We ran PBE on Al4As3Sb on Ge3Sn at −1.2% strain, anion first (remark: positive if it keeps its carrier in the second material) and found that its valence band offset is 0.785 eV and its conduction band offset is 0.750 eV.